DFT results

## scandium sesquitelluride (Sc2Te3) (R-3m)
r2SCAN+rVV10 results
monolayer EA: 4.78 eV
layer thickness z_max − z_min from atomic coordinates: 6.87 Å
strain ε of the layer when freed from the bulk: 0.0 %
basal spacing of the crystal: 10.18 Å
shortest interatomic distance between layers: 4.08 Å

## HfNCl (R-3m)
r2SCAN+rVV10 results
monolayer EA: 4.30 eV
layer thickness z_max − z_min from atomic coordinates: 6.22 Å
strain ε of the layer when freed from the bulk: 0.0 %
basal spacing of the crystal: 9.22 Å
shortest interatomic distance between layers: 3.65 Å

## YHI2 (R3m)
r2SCAN+rVV10 results
monolayer EA: 2.69 eV
layer thickness z_max − z_min from atomic coordinates: 4.23 Å
strain ε of the layer when freed from the bulk: 0.0 %
basal spacing of the crystal: 7.72 Å
shortest interatomic distance between layers: 4.19 Å

## MnPtTe4 (C2/m)
r2SCAN+rVV10 results
monolayer EA: 4.55 eV
layer thickness z_max − z_min from atomic coordinates: 2.96 Å
basal spacing of the crystal: 5.55 Å
shortest interatomic distance between layers: 3.46 Å

## V2Te3 (C2/m)
r2SCAN+rVV10 results
monolayer EA: 4.64 eV
layer thickness z_max − z_min from atomic coordinates: 4.55 Å
basal spacing of the crystal: 7.21 Å
shortest interatomic distance between layers: 3.97 Å

## Pb6LaO7Br (Cmcm)
r2SCAN+rVV10 results
monolayer EA: 1.94 eV
layer thickness z_max − z_min from atomic coordinates: 7.49 Å
basal spacing of the crystal: 7.99 Å
shortest interatomic distance between layers: 3.80 Å

## K3Sn5Cl3F10 (Cmcm)
r2SCAN+rVV10 results
monolayer EA: 2.02 eV
layer thickness z_max − z_min from atomic coordinates: 7.41 Å
basal spacing of the crystal: 9.44 Å
shortest interatomic distance between layers: 3.60 Å

## SrCI (C2/m)
r2SCAN+rVV10 results
monolayer EA: 3.92 eV
layer thickness z_max − z_min from atomic coordinates: 6.91 Å
basal spacing of the crystal: 10.23 Å
shortest interatomic distance between layers: 4.25 Å

## Bi(NO3)(SeO3) (C2/c)
r2SCAN+rVV10 results
monolayer EA: 3.64 eV
layer thickness z_max − z_min from atomic coordinates: 6.43 Å
basal spacing of the crystal: 7.04 Å
shortest interatomic distance between layers: 2.87 Å

## Bi2GeTe4 (R-3m)
r2SCAN+rVV10 results
monolayer EA: 4.12 eV
layer thickness z_max − z_min from atomic coordinates: 11.00 Å
strain ε of the layer when freed from the bulk: -0.3 %
basal spacing of the crystal: 13.97 Å
shortest interatomic distance between layers: 3.92 Å

## AgSb2F12 (P-1)
r2SCAN+rVV10 results
monolayer EA: 9.17 eV
layer thickness z_max − z_min from atomic coordinates: 7.51 Å
basal spacing of the crystal: 8.26 Å
shortest interatomic distance between layers: 2.83 Å

## NiAu2F8 (C2)
r2SCAN+U+rVV10 results
monolayer EA: 5.92 eV
layer thickness z_max − z_min from atomic coordinates: 2.82 Å
basal spacing of the crystal: 5.10 Å
shortest interatomic distance between layers: 2.63 Å

## GdAt2Br (C2/m)
r2SCAN+rVV10 results
monolayer EA: 4.02 eV
layer thickness z_max − z_min from atomic coordinates: 3.74 Å
basal spacing of the crystal: 7.09 Å
shortest interatomic distance between layers: 4.21 Å

## Li2CeMnCl8 (P2/m)
r2SCAN+U+rVV10 results
monolayer EA: 6.75 eV
M_tot (monolayer): 5 μB per formula unit
layer thickness z_max − z_min from atomic coordinates: 2.93 Å
basal spacing of the crystal: 5.80 Å
shortest interatomic distance between layers: 3.65 Å

## In4Se3S (Pmn2_1)
r2SCAN+rVV10 results
monolayer EA: 3.76 eV
layer thickness z_max − z_min from atomic coordinates: 6.50 Å
basal spacing of the crystal: 9.69 Å
shortest interatomic distance between layers: 3.78 Å

## Cu2HfS3 (P2_1/m)
r2SCAN+rVV10 results
monolayer EA: 4.53 eV
layer thickness z_max − z_min from atomic coordinates: 3.18 Å
basal spacing of the crystal: 5.81 Å
shortest interatomic distance between layers: 3.54 Å

## GaAl2Te3 (C2/m)
r2SCAN+rVV10 results
monolayer EA: 3.19 eV
layer thickness z_max − z_min from atomic coordinates: 5.49 Å
basal spacing of the crystal: 7.66 Å
shortest interatomic distance between layers: 4.05 Å

## niobium(IV) telluride (NbTe2) (P-6m2)
r2SCAN+rVV10 results
monolayer EA: 5.10 eV
M_tot (monolayer): 1 μB per formula unit
layer thickness z_max − z_min from atomic coordinates: 3.66 Å
strain ε of the layer when freed from the bulk: -0.2 %
basal spacing of the crystal: 6.93 Å
shortest interatomic distance between layers: 3.91 Å

## Li2MnI4 (I-42m)
r2SCAN+U+rVV10 results
monolayer EA: 2.85 eV
M_tot (monolayer): 5 μB per formula unit
layer thickness z_max − z_min from atomic coordinates: 3.01 Å
strain ε of the layer when freed from the bulk: -4.0 %
basal spacing of the crystal: 5.23 Å
shortest interatomic distance between layers: 4.23 Å

## C10H8Cl2N2OPb (C2)
r2SCAN+rVV10 results
monolayer EA: 3.53 eV
layer thickness z_max − z_min from atomic coordinates: 6.44 Å
basal spacing of the crystal: 5.81 Å
shortest interatomic distance between layers: 2.19 Å

## PbBi2Se4 (R-3m)
r2SCAN+rVV10 results
monolayer EA: 4.97 eV
layer thickness z_max − z_min from atomic coordinates: 10.60 Å
strain ε of the layer when freed from the bulk: -0.3 %
basal spacing of the crystal: 13.33 Å
shortest interatomic distance between layers: 3.67 Å

## chromium tritelluride (CrTe3) (P2_1/c)
r2SCAN+rVV10 results
monolayer EA: 4.71 eV
M_tot (monolayer): 3 μB per formula unit
layer thickness z_max − z_min from atomic coordinates: 4.22 Å
basal spacing of the crystal: 7.00 Å
shortest interatomic distance between layers: 3.94 Å

## SnS2O6F2 (P2_1/c)
r2SCAN+rVV10 results
monolayer EA: 2.25 eV
layer thickness z_max − z_min from atomic coordinates: 4.47 Å
basal spacing of the crystal: 4.81 Å
shortest interatomic distance between layers: 2.66 Å

## YbBiBr6 (R3)
r2SCAN+rVV10 results
monolayer EA: 7.18 eV
layer thickness z_max − z_min from atomic coordinates: 3.24 Å
basal spacing of the crystal: 6.22 Å
shortest interatomic distance between layers: 3.84 Å